Computed values

Compound & Space group & System & Functional & Remark & Result \\
\hline
AlPt9Ta2 & P4/mmm & neutral Pt vacancy (site 2 of 4), 24-atom cell, chemical potentials of the pure elements & WC & doubtful: it includes the strain energy of another functional's geometry & formation energy 2.19 eV \\
NbAuSe2 & P63/mmc & (11-20) surface, 8.5 Å film & HSE12s+SOC & - & workfunction 4.44 eV \\